First-principles data

Si2H6* + Cl* ⟶ SiH3SiH2* + HCl* over the Si-terminated tetragonal-phase MoSi2(112) slab precovered with 8.1 Cl atoms per nm², A = 1.24 nm²
functional: harmonic transition-state theory on optB88-vdW//rev-vdW-DF2
remark: the same calculation in rev-vdW-DF2 missed its lab check on clean surfaces' barriers; the surface itself rearranges; the layer has a lower arrangement that the search missed; the barrier may be too high, as the path starts above the reactants' lowest state; the layer rearranges into a higher form than its reference, and a lower one may exist; may include a further rebuilding of the surface
log10 of the site-normalized forward rate constant in s⁻¹ at unit coverages, 200 °C: -9.5
log10 of the site-normalized forward rate constant in s⁻¹ at unit coverages, 300 °C: -5.7
log10 of the site-normalized forward rate constant in s⁻¹ at unit coverages, 400 °C: -3.0

the reaction IrCp(CO)2* → Ir(cyclo[CCHCHCHCH])(CO)2* + H* on Ir(111) precovered with 7.4 O per nm², 1.61 nm² cell
functional: harmonic transition-state theory on RPBE//rev-vdW-DF2
remark: the barrier may be far too high, as the path may not begin at the reactant's lowest pose; may be too fast, as any rise to the separated fragments isn't counted
base-10 logarithm of the forward reaction rate constant in s⁻¹ at 200 °C: -7.2
base-10 logarithm of the forward reaction rate constant in s⁻¹ at 300 °C: -3.7
base-10 logarithm of the forward reaction rate constant in s⁻¹ at 400 °C: -1.2
log10 of the reactive sticking coefficient at 300 °C, neglecting site blocking by the layer: -20.8

reaction ZrF* + H* → Zr* + HF* on Si-terminated ZrSi2(021) (axes c < a < b)
functional: harmonic transition-state theory on rev-vdW-DF2
remark: this method missed its lab check on barriers; the saddle is only one stage's, and another may be higher; DFT didn't follow the whole path
log10 of the site-normalized forward rate constant in s⁻¹ at unit coverages, 200 °C: -15.1
log10 of the site-normalized forward rate constant in s⁻¹ at unit coverages, 300 °C: -10.1
log10 of the site-normalized forward rate constant in s⁻¹ at unit coverages, 400 °C: -6.5
log10 of the reverse rate constant in s⁻¹ at 300 °C, per site at unit coverages: 12.1

reaction Rh(MeCp)(chd)* + O* → Rh(cyclo[CH2CHCHCHCHCH])(MeCp)* + OH* on Rh(211) precovered with 7.9 O per nm², 1.78 nm² cell, chd: 1,3-cyclohexadiene
functional: harmonic transition-state theory on optB88-vdW//rev-vdW-DF2
remark: the same calculation in rev-vdW-DF2 missed its lab check on clean surfaces' barriers; the layer rearranges into a higher form than its reference, and a lower one may exist; an adsorbate's ring lies on the surface, and has nearly left its metal; may be too fast, as any rise to the separated fragments isn't counted
log10 of the site-normalized forward rate constant in s⁻¹ at unit coverages, 200 °C: 3.5
log10 of the site-normalized forward rate constant in s⁻¹ at unit coverages, 300 °C: 5.0
log10 of the site-normalized forward rate constant in s⁻¹ at unit coverages, 400 °C: 6.1